r2SCAN+U predicts that CoF3 (No. 152) has a principal component of the electric field gradient at the cobalt site of 18.6 ×10²¹ V/m², a Co quadrupolar asymmetry parameter η_Q of 0.02, a modulus of the cobalt nuclear quadrupole coupling e²Qq/h of 189 MHz and a highest zero-field quadrupole resonance frequency of the Co nuclei of 40.4 MHz.
DFT (r2SCAN) predicts that PtCu2Zn (No. 59) has a principal component of the electric field gradient at the platinum site of -4.59 ×10²¹ V/m² and a Pt quadrupolar asymmetry parameter η_Q of 0.52.
DFT (r2SCAN) predicts that LaIrAl (No. 57) has a principal component of the electric field gradient at the iridium site of 26.8 ×10²¹ V/m² and an Ir quadrupolar asymmetry parameter η_Q of 0.55.
DFT (r2SCAN) gives CaLa2Al (P4/mmm) a principal component of the electric field gradient at the calcium site of -1.11 ×10²¹ V/m², a Ca quadrupolar asymmetry parameter η_Q of 0.30, a modulus of the calcium nuclear quadrupole coupling e²Qq/h of 1.10 MHz, a highest zero-field quadrupole resonance frequency of the Ca nuclei of 0.233 MHz, a principal component of the electric field gradient at the lanthanum site of -6.32 ×10²¹ V/m² and a La quadrupolar asymmetry parameter η_Q of 0.48.
DFT (r2SCAN) gives IrAuZn2 (No. 139) a principal component of the electric field gradient at the iridium site of 15.4 ×10²¹ V/m², an Ir quadrupolar asymmetry parameter η_Q of 0.00, a modulus of the iridium nuclear quadrupole coupling e²Qq/h of 303 MHz, a highest zero-field quadrupole resonance frequency of the Ir nuclei of 152 MHz, a principal component of the electric field gradient at the gold site of 23.1 ×10²¹ V/m² and an Au quadrupolar asymmetry parameter η_Q of 0.00.
DFT (r2SCAN) gives La6Au2C (P21/c) a principal component of the electric field gradient at the gold site of 19.1 ×10²¹ V/m², an Au quadrupolar asymmetry parameter η_Q of 0.32, a modulus of the gold nuclear quadrupole coupling e²Qq/h of 253 MHz and a highest zero-field quadrupole resonance frequency of the Au nuclei of 129 MHz.
DFT (r2SCAN) gives Ta6Nb5Au (No. 71) a principal component of the electric field gradient at the gold site of -2.54 ×10²¹ V/m², an Au quadrupolar asymmetry parameter η_Q of 0.86, a modulus of the gold nuclear quadrupole coupling e²Qq/h of 33.6 MHz and a highest zero-field quadrupole resonance frequency of the Au nuclei of 18.8 MHz.
DFT (r2SCAN) gives Zr4IrGa (No. 97) a principal component of the electric field gradient at the iridium site of -4.12 ×10²¹ V/m² and an Ir quadrupolar asymmetry parameter η_Q of 0.00.
DFT (r2SCAN) gives IrGe (Pnma) a principal component of the electric field gradient at the iridium site of 19.9 ×10²¹ V/m², an Ir quadrupolar asymmetry parameter η_Q of 0.80, a modulus of the iridium nuclear quadrupole coupling e²Qq/h of 393 MHz and a highest zero-field quadrupole resonance frequency of the Ir nuclei of 216 MHz.
DFT (r2SCAN) gives TaMoPt2 (No. 123) a principal component of the electric field gradient at the tantalum site of 5.04 ×10²¹ V/m², a modulus of the tantalum nuclear quadrupole coupling e²Qq/h of 386 MHz, a highest zero-field quadrupole resonance frequency of the Ta nuclei of 82.8 MHz and a principal component of the electric field gradient at the molybdenum site of 1.42 ×10²¹ V/m².
DFT (r2SCAN) gives Sr3Ir4Si4 (No. 217) a principal component of the electric field gradient at the iridium site of -5.51 ×10²¹ V/m² and an Ir quadrupolar asymmetry parameter η_Q of 0.00.
DFT (r2SCAN) gives Ag2HgGeO4 (No. 42) a principal component of the electric field gradient at the mercury site of -29.7 ×10²¹ V/m², a Hg quadrupolar asymmetry parameter η_Q of 0.51, a modulus of the mercury nuclear quadrupole coupling e²Qq/h of 278 MHz and a highest zero-field quadrupole resonance frequency of the Hg nuclei of 145 MHz.
r2SCAN+rVV10 gives Cs2Hg2GeBr4 (No. 139) a principal component of the electric field gradient at the mercury site of -22.4 ×10²¹ V/m² and a Hg quadrupolar asymmetry parameter η_Q of 0.00.
DFT (r2SCAN) gives Zr2PtAl3 (No. 194) a principal component of the electric field gradient at the platinum site of 9.80 ×10²¹ V/m² and a Pt quadrupolar asymmetry parameter η_Q of 0.11.
DFT (r2SCAN) predicts that Ac2IrHg (R-3m) has a principal component of the electric field gradient at the mercury site of -7.27 ×10²¹ V/m², a Hg quadrupolar asymmetry parameter η_Q of 0.00, a modulus of the mercury nuclear quadrupole coupling e²Qq/h of 68.0 MHz and a highest zero-field quadrupole resonance frequency of the Hg nuclei of 34.0 MHz.
DFT (r2SCAN) predicts that Hf3MnIr2 (No. 65) has a principal component of the electric field gradient at the iridium site of 8.89 ×10²¹ V/m² and an Ir quadrupolar asymmetry parameter η_Q of 0.04.
DFT (r2SCAN) predicts that La2IrGa2 (C2/m) has a principal component of the electric field gradient at the iridium site of 17.9 ×10²¹ V/m², an Ir quadrupolar asymmetry parameter η_Q of 0.73, a modulus of the iridium nuclear quadrupole coupling e²Qq/h of 352 MHz and a highest zero-field quadrupole resonance frequency of the Ir nuclei of 191 MHz.
DFT (r2SCAN) predicts that BaPt3Al2 (No. 191) has a principal component of the electric field gradient at the platinum site of -8.15 ×10²¹ V/m² and a Pt quadrupolar asymmetry parameter η_Q of 0.74.
r2SCAN+rVV10 predicts that AuVTe4 (P2/m) has a principal component of the electric field gradient at the gold site of 26.1 ×10²¹ V/m², an Au quadrupolar asymmetry parameter η_Q of 0.33, a modulus of the gold nuclear quadrupole coupling e²Qq/h of 345 MHz and a highest zero-field quadrupole resonance frequency of the Au nuclei of 175 MHz.
DFT (r2SCAN) gives MgPt6Zn8 (No. 148) a principal component of the electric field gradient at the platinum site of -4.97 ×10²¹ V/m² and a Pt quadrupolar asymmetry parameter η_Q of 0.93.
r2SCAN+rVV10 predicts that La4RhPtTe2 (No. 10) has a principal component of the electric field gradient at the platinum site of -7.01 ×10²¹ V/m² and a Pt quadrupolar asymmetry parameter η_Q of 0.73.
DFT (r2SCAN) gives pyrite-type OsS2 a principal component of the electric field gradient at the osmium site of -7.82 ×10²¹ V/m², an Os quadrupolar asymmetry parameter η_Q of 0.00, a modulus of the osmium nuclear quadrupole coupling e²Qq/h of 163 MHz and a highest zero-field quadrupole resonance frequency of the Os nuclei of 81.3 MHz.
DFT (r2SCAN) gives BaPt2In (No. 166) a principal component of the electric field gradient at the platinum site of 22.8 ×10²¹ V/m² and a Pt quadrupolar asymmetry parameter η_Q of 0.00.
DFT (r2SCAN) gives ErPt2Sn (No. 194) a principal component of the electric field gradient at the platinum site of -12.2 ×10²¹ V/m² and a Pt quadrupolar asymmetry parameter η_Q of 0.00.